DFT results

compound	symmetry	case	theory	result
CsKNa₂Te₂	P3̄m1	(101̄0)-oriented surface, film 9.3 angstroms in thickness	DFT (PBEsol)	ionization energy 3.9 eV
Mg₆SSe₅	C2/m	(010)-oriented surface, film 5.7 angstroms in thickness	HSE06 hybrid DFT	electron affinity (EA) 4.1 eV
V₂CoNiSi₂	R3̄m	(112̄0)-oriented surface, film 5.7 angstroms in thickness	PBEsol+DMFT	theoretical band-gap energy 0.0 eV
CdZn₃S₃Te	Cm	(010)-oriented surface, film 5.9 angstroms in thickness	HSE06 hybrid DFT	theoretical band-gap energy 3.0 eV
MgPd3Au3	P63/m	-	r2SCAN meta-GGA	atomic volume 16 A^3/atom
In₂Se	C2/m	-	PET-OMAD-S (machine-learned potential)	atomic volume 26 A^3/atom
Hf3S5Te	P31m	-	r²SCAN+D3(BJ)	theoretical minimum direct energy gap 1.537 eV
Fe₄CoAl	-	thin film exposing the (110) face, t ≈ 8 Å, outermost Al atoms replaced with Ga	r2SCAN meta-GGA	electronic density of states near the Fermi level (within about 0.2 eV) 0.524 states/eV per atom; DOS spin polarization near E_F -43.32 %; largest local magnetic moment (spin contribution) 2.987 μ_B